Simulation summary

BaIr6Ga12 (R-3m) | DFT-r2SCAN | average Bader charge of Ba: 1.30 e | average Bader charge of Ir: -1.23 e | average Bader charge of Ga: 0.50 e
Pd2Pt5Bi (Pbam) | DFT-r2SCAN | average Bader charge of Pd: 0.05 e | average Bader charge of Pt: -0.21 e | average Bader charge of Bi: 0.96 e
Ni3Sn4 (C2/m) | DFT-r2SCAN | average Bader charge of Ni: -0.41 e | average Bader charge of Sn: 0.30 e
PaUO4 (I41/amd) | r2SCAN+U | average Bader charge of Pa: 2.87 e | average Bader charge of U: 2.40 e | average Bader charge of O: -1.32 e
orthorhombic Rh-Au compound RhAu₅ (Amm2, no. 38) | DFT-r2SCAN | average Bader charge of Rh: 0.15 e | average Bader charge of Au: -0.03 e
monoclinic FIORa₂ (C2/m, no. 12) | r2SCAN+rVV10 | average Bader charge of Ra: 1.58 e | average Bader charge of O: -1.49 e | average Bader charge of I: -0.80 e | average Bader charge of F: -0.88 e
fluorite-type cobalt disilicide | DFT-r2SCAN | average Bader charge of Co: -1.13 e | average Bader charge of Si: 0.57 e
monoclinic Cu-Ag-Au compound Cu₃Ag₂Au₄ (C2/m, no. 12) | DFT-r2SCAN | average Bader charge of Cu: 0.32 e | average Bader charge of Ag: 0.16 e | average Bader charge of Au: -0.32 e
monoclinic sodium lead rhodium oxide Na₂PbRh₂O₆ (C2/m, no. 12) | DFT-r2SCAN | average Bader charge of Na: 0.88 e | average Bader charge of Pb: 1.90 e | average Bader charge of Rh: 1.34 e | average Bader charge of O: -1.06 e
monoclinic rubidium cerium protactinium selenide Rb₃Ce₂PaSe₆ (C2/m, no. 12) | r2SCAN+rVV10 | average Bader charge of Rb: 0.78 e | average Bader charge of Ce: 1.76 e | average Bader charge of Pa: 2.02 e | average Bader charge of Se: -1.31 e
tetragonal CH₁₀BN₃ (I4₁/amd, no. 141) | r2SCAN+rVV10 | average Bader charge of C: 1.87 e | average Bader charge of H: 0.03 e | average Bader charge of B: 1.77 e | average Bader charge of N: -1.31 e
orthorhombic bromine(I) chloride (Cmcm, no. 63) | r2SCAN+rVV10 | average Bader charge of Br: 0.19 e | average Bader charge of Cl: -0.19 e
3R-tantalum(IV) selenide | r2SCAN+rVV10 | average Bader charge of Ta: 1.64 e | average Bader charge of Se: -0.82 e
tetragonal yttrium cobalt indium germanide Y₇Co₄InGe₁₂ (P4/m, no. 83) | DFT-r2SCAN | average Bader charge of Y: 1.63 e | average Bader charge of Co: -0.51 e | average Bader charge of In: -0.55 e | average Bader charge of Ge: -0.73 e
monoclinic C₆Cs₂KMnN₆ (P2₁/c, no. 14) | DFT-r2SCAN | average Bader charge of Cs: 0.91 e | average Bader charge of K: 0.89 e | average Bader charge of Mn: 1.44 e | average Bader charge of C: 0.77 e | average Bader charge of N: -1.46 e
tetragonal Zr-Nb-Al compound ZrNbAl (I4/mmm, no. 139) | DFT-r2SCAN | average Bader charge of Zr: 1.15 e | average Bader charge of Nb: -0.08 e | average Bader charge of Al: -1.07 e
monoclinic silver ruthenium vanadium oxide AgRuVO₆ (C2/c, no. 15) | DFT-r2SCAN | average Bader charge of Ag: 1.13 e | average Bader charge of Ru: 2.15 e | average Bader charge of V: 2.33 e | average Bader charge of O: -0.94 e
Ba2Ir2Al3 (C2/m) | DFT-r2SCAN | average Bader charge of Ba: 1.11 e | average Bader charge of Ir: -3.24 e | average Bader charge of Al: 1.42 e
ScTi2S4 (C2/m) | DFT-r2SCAN | average Bader charge of Sc: 1.76 e | average Bader charge of Ti: 1.64 e | average Bader charge of S: -1.26 e
MoCr5Rh6 (P2/m) | DFT-r2SCAN | average Bader charge of Mo: 0.72 e | average Bader charge of Cr: 0.81 e | average Bader charge of Rh: -0.79 e
triclinic Fe₂O₁₂PbSe₄ (P1, no. 1) | r2SCAN+U | average Bader charge of Pb: 1.54 e | average Bader charge of Fe: 2.00 e | average Bader charge of Se: 2.08 e | average Bader charge of O: -1.15 e
tetragonal Nb-Au compound Nb₅Au₂ (I4/mmm, no. 139) | DFT-r2SCAN | average Bader charge of Nb: 0.31 e | average Bader charge of Au: -0.79 e
monoclinic Co-Pt compound Co₅Pt₂ (C2/m, no. 12) | DFT-r2SCAN | average Bader charge of Co: 0.33 e | average Bader charge of Pt: -0.83 e
orthorhombic Ba-Zn compound Ba₈Zn (Fmmm, no. 69) | DFT-r2SCAN | average Bader charge of Ba: 0.22 e | average Bader charge of Zn: -1.77 e
cubic PtSSb (P2₁3, no. 198) | DFT-r2SCAN | average Bader charge of Pt: -0.34 e | average Bader charge of Sb: 0.96 e | average Bader charge of S: -0.62 e
orthorhombic Pd-Pt-Bi compound Pd₂PtBi (Pmma, no. 51) | DFT-r2SCAN | average Bader charge of Pd: -0.16 e | average Bader charge of Pt: -0.46 e | average Bader charge of Bi: 0.79 e
tetragonal platinum aluminum phosphide Pt₅AlP (P4/mmm, no. 123) | DFT-r2SCAN | average Bader charge of Pt: -0.50 e | average Bader charge of Al: 2.19 e | average Bader charge of P: 0.30 e
tetragonal Pd-Pt-Zn compound PdPtZn₂ (P4/mmm, no. 123) | DFT-r2SCAN | average Bader charge of Pd: -0.37 e | average Bader charge of Pt: -0.79 e | average Bader charge of Zn: 0.58 e
eveite (AsHMn₂O₅) | r2SCAN+U | average Bader charge of Mn: 1.58 e | average Bader charge of H: 0.58 e | average Bader charge of As: 2.82 e | average Bader charge of O: -1.31 e
tetragonal Zr-Pd-In compound Zr₃Pd₂In (P4/mmm, no. 123) | DFT-r2SCAN | average Bader charge of Zr: 1.28 e | average Bader charge of Pd: -1.45 e | average Bader charge of In: -0.94 e
Tl4HfS4 (P-1) | r2SCAN+rVV10 | average Bader charge of Tl: 0.55 e | average Bader charge of Hf: 2.24 e | average Bader charge of S: -1.11 e
Ni2PtCu3 (R-3m) | DFT-r2SCAN | average Bader charge of Ni: 0.09 e | average Bader charge of Pt: -0.70 e | average Bader charge of Cu: 0.17 e